{"compound": "bare (111)-oriented aluminum surface", "system": "ordered monolayer of the carboxylic acid C13H26O2 (R-COOH → RCOO* + ½ H2, R = dodecyl), 3.63 molecules per nm², 1 per cell", "method": "rev-vdW-DF2", "no. of gauche bonds in tails [per cell]": 0, "average number of bonds to the surface [per molecule]": 2, "average O–Al bond length (molecule–surface) [angstrom]": 1.92}